ZnGa2ON2 (P3m1) | r2SCAN+rVV10 | D_calc 6.02 g/cm3 | energy above the convex hull of competing phases 14 meV per atom | cohesive energy (E_coh) 4.39 eV/atom